{"compound": "Rh(acac)(cod) adsorbed on Rh(111) precovered with 10.2 Si per nm²", "system": "1.57 nm² cell, acac: acetylacetonate, cod: 1,5-cyclooctadiene", "method": "rev-vdW-DF2", "remark": "this method missed its lab check on clean surfaces; a bond is so stretched that an adsorbate may be little more than its pieces; an adsorbed state may be short-lived", "E_ads (negative if bound) [eV]": -3.68}
{"compound": "clean Cu(111)", "system": "tetrakis(tert-butoxo)hafnium adsorbed on a full inhibitor layer of butanethiol (bound by BuSH → C4H9S* + ½ H2; 6.1 per nm²), less one molecule per cell,, supercell area of 1.48 nm²", "method": "transition-state theory on r2SCAN+rVV10", "remark": "not checked against measurements; with estimated vibrations", "decadic logarithm of the molecular desorption rate constant in s⁻¹ at 150 °C": 11.7}
{"compound": "gas-phase ion-pair formation e⁻ + GaMe(hfac) → GaMe⁺ + hfac⁻ + e⁻", "system": "hfac: hexafluoroacetylacetonato", "method": "ωB97M-V//ωB97X-D3(BJ)", "remark": "not checked against measurements", "0 K thermochemical threshold energy [eV]": 7.06}
{"compound": "amorphous indium-zinc oxide (1:2 In:Zn)", "system": "O atom (bonded to 4 Zn at 1.91 to 2.20 Å), quenched, defect-free, sample ID 1", "method": "LAK on r2SCAN geometries", "remark": "such values missed their lab check; a learned potential made the glass", "¹⁷O quadrupolar coupling constant C_Q [MHz]": 2.43}
{"compound": "a free-standing (100) film of 6 cation layers cut from monoclinic (P21/c) Hf0.5Zr0.5O2", "system": "Hf and Zr in alternate planes, with 3 H2O taken up on each face per 27 Å² cell", "method": "r2SCAN+rVV10", "remark": "not checked against measurements", "tensile surface stress along the 5.21 Å in-plane lattice vector (compression negative) [N/m]": -0.79, "surface stress f⊥ (perpendicular to the 5.21 Å cell edge, positive for tension) [N/m]": 0.77, "magnitude of the surface shear stress along the 5.21 Å cell edge [N/m]": 0.54}
{"compound": "rupture of the silicon–oxygen bond of the low-k organosilicate model compound Si(CH3)(OH)2-OSiH3 by HCl in an aqueous medium", "system": "3 extra explicit H2O, [preassociated etchant] = 1 M, associative mechanism", "method": "LC-ωPBE-D3(BJ)/SMD//B3LYP-D4", "remark": "this method missed its lab check; the change with temperature is unreliable", "log10(k_Eyring/s⁻¹) per bond at 80 °C with 1 mol/L pre-associated etchant": -0.9}
{"compound": "rocksalt-ZrN(001)/fcc-Ir(111) interface", "system": "bottom-to-top order, 3:5 surface-cell match, maximum strain 1.3%, 14° twist between close-packed rows of successive crystals", "method": "DFT (r2SCAN)", "remark": "an idealized interface", "net Bader charge per unit area on the bottom ZrN layer [e/nm²]": 5.7, "net Bader charge per unit area of the upper Ir [e/nm²]": -5.7}
{"compound": "C2 on the γ-TiAl(110) surface terminated by Al", "method": "RPBE//rev-vdW-DF2", "remark": "the same calculation in rev-vdW-DF2 missed its lab check", "reaction energy of formation from gaseous CH4 and gaseous H2 [eV]": 3.59}
{"compound": "amorphous HfO2 surface bearing 6.7 OH groups per nm²", "system": "tetrakis(ethylmethylamido)hafnium adsorbed on a full inhibitor layer of butanethiol (bound by BuSH + OH* → C4H9S* + H2O; 3.3 per nm²), less one molecule per cell,, 1.19 nm² supercell, gas pressure 10 Pa", "method": "transition-state theory on ωB97M-V//r2SCAN+rVV10", "remark": "not checked against measurements; one patch of a glass that a learned potential made; with estimated vibrations", "log10(θ) at adsorption-desorption equilibrium for the intact molecule, 250 °C, reactions ignored": -4.8}
{"compound": "pair of neutral He and Sr atoms in vacuum", "system": "lowest-energy spin-unrestricted solution found", "method": "scalar-relativistic MP2", "remark": "unlike r2SCAN's", "Nα − Nβ at R = 0.07 Å": 2, "Nα − Nβ at R = 0.1 Å": 0.00, "Nα − Nβ at R = 0.125 Å": 0.00, "Nα − Nβ at R = 0.15 Å": 0.00, "Nα − Nβ at R = 0.4 Å": 0.00, "Nα − Nβ at R = 0.45 Å": 0.00}
{"compound": "dipolar dissociation (DD) channel e⁻ + NiCl2(AsH3) → Cl⁻ + [NiCl(AsH3)]⁺ + e⁻ (gas phase)", "method": "PBE0-D3(BJ)//ωB97X-D3(BJ)", "remark": "not checked against measurements", "0 K thermochemical threshold energy [eV]": 7.66}
{"compound": "glassy InGaZnO4", "system": "O atom (bonded to 2 Ga and 2 Zn; to 2 Ga and 1 Zn without the defect; 3.35 Å from the defect) at interstitial H (charge -1; as a hydroxyl; nearest metals Ga at 2.4 Å, Ga at 2.4 Å, Zn at 2.6 Å, Zn at 3.1 Å and Zn at 3.1 Å)", "method": "DFT (r2SCAN)", "remark": "such values missed their lab check; a learned potential made the glass; metals trap two of the electrons, and in HSE06 such forms are almost never as stable as charge +1; includes a lasting rearrangement of the glass", "¹⁷O quadrupolar coupling constant C_Q [MHz]": -3.41, "asymmetry ηQ of the quadrupole coupling tensor": 0.60}